Computed values

1. (101)-oriented alpha-cristobalite SiO2 with a silanol number of 4.9 OH/nm2 (all single silanols), reaction Mg-O-H* + Zr(NMe2)4 → Mg-O-Zr(NMe2)3* + HNMe2 (next cycle's ligand exchange; following O-H* + MgCp2 → O-Mg(C5H5)* + CpH and then O-Mg(C5H5)* + H2O → O-Mg(OH)* + CpH; the grafted Mg is bonded to two O and one OH of the surface), simulation cell of area 1.63 nm²: r2SCAN+rVV10 (remark: not checked against measurements; the starting surface has a lower form) net energy change from isolated reactants to isolated products -1.52 eV, reaction energy ΔE from non-interacting reactants to adsorbed products, desorption not included -2.80 eV, energy of desorption of the volatile reaction product 1.28 eV
2. bare monoclinic-phase HfO2 (001) substrate, Cl atom (bonded to Al, and to 2 Hf of the surface; Cl-Al 2.39 Å, Cl-surface Hf 2.53 to 2.80 Å) of intact adsorbed AlCl3, at a coverage of 0.95/nm²: PBEsol ΔSCF on r2SCAN+rVV10 geometries (remark: not checked against measurements; the surface is metastable, as it has a lower form; at best metastable, as a reacted form is lower) E_B(Cl 2p3/2) − E_B(Cl 2p3/2, Cl bonded to Al in AlCl3 gas) -1.65 eV